First-principles data

- WMo [P4/nmm]: DFT-r2SCAN nearest-neighbour Mo–Mo distance 2.73 angstrom, W–Mo nearest-neighbor distance 2.73 angstrom
- La6Mg23Sb [Fm-3m]: DFT-r2SCAN 5d orbital population per La atom (occupied states) 2.9, La 5d-band center vs. E_F (occupied states) -1.31 eV, 4f orbital population per La atom (occupied states) 0.1, La 4f-band center vs. E_F (occupied states) -0.97 eV, 5s orbital population per Sb atom (occupied states) 1.5, Sb 5s-band center vs. E_F (occupied states) -9.05 eV